When ordered Mg₀.₈Cd₀.₂Se (I4̄) is calculated with r2SCAN+rVV10, the crystal density is 3.79 g/cm3, the decomposition energy ΔEd (compound minus competing phases) is 19 meV atom⁻¹ and the cohesive energy is 3.51 eV per atom.

We ran r2SCAN+rVV10 on the (201) surface plane of scandium tin telluride Sc₂SnTe₄ (C2/m) and found that its surface energy γ is 0.41 J m-2.

When the lithium zirconium selenide LiZrSe₂ (P3̄m1) is calculated with r2SCAN+rVV10, the volume is 19.9 Å³/atom.

When the niobium cobalt phosphide Nb₄CoP (P4/mcc) is calculated with anisotropic Eliashberg theory in r2SCAN, the Tc (anisotropic Eliashberg, r2SCAN, any SOC correction included) is 2.6 K.

We ran perturbation theory (r2SCAN) on the silver magnesium gallium selenide AgMg₂GaSe₄ (Pmn2₁) (temperature: 900, bands: hse06, carriers: holes, doping: 19) and found that its high-frequency dielectric constant ε∞ used in the AMSET calculation is 5.4.

We ran DFT (r2SCAN) on KLi3TiO4 (P-1) and found that its E_form is -2.54 eV per atom.

We ran r2SCAN+rVV10 on the tantalum vanadium selenide Ta₂VSe₆ (C2/m) and found that its magnetization M is 0.00 Bohr magnetons per atom.

We ran DFT (r2SCAN) on α-ScO(OH) (Pnma) and found that its volume is 9.9 Å³/atom.

We ran DFT (r2SCAN) on the (101̄3) surface plane of ZrNi₃Ga₂ intermetallic (P6₃/mmc) and found that its surface energy γ is 1.88 J m-2.

When TaZnAl intermetallic (Amm2) is calculated with r2SCAN, with independent particles, the film extinction coefficient at 365 nm is 2.53 and the index of refraction of the film at 365 nm is 2.78.

When the indium tungsten oxide In₆WO₁₂ (R3̄) is calculated with DFT (r2SCAN), the crystal density is 7.55 g/cm3, the decomposition energy ΔEd (compound minus competing phases) is 7 meV atom⁻¹ and the cohesive energy is 4.89 eV per atom.

When ordered Mg₀.₅Hg₀.₅O (R3̄m) is calculated with hybrid DFT (HSE06), the magnetization M is 0.00 Bohr magnetons per atom.

We ran hybrid DFT (HSE06) on the magnesium cadmium sulfide MgCd₂S₃ (Cmc2₁) and found that its computed smallest valence-to-conduction band separation at the same k-point is 2.98 eV and its computed Eg (with SOC) is 2.96 eV.

We ran DFT (r2SCAN) on the strontium zinc germanide Sr₂Zn₃Ge (Pmm2) (wavelength: 633, thickness: 10) and found that its reflectance contrast between polarisations at 633 nm is 45 points.

We ran r2SCAN+rVV10, for the best-conducting or the mean polarisation on Ba₄SI₃ (R3̄m) and found that its energy of the first plasmon for the polarisation of highest conductivity or averaged over polarisations is 2.34 eV.

We ran DFT (r2SCAN) on the (131) surface plane of LaNi₄Pt intermetallic (Cmmm) and found that its surface energy γ is 1.82 J m-2.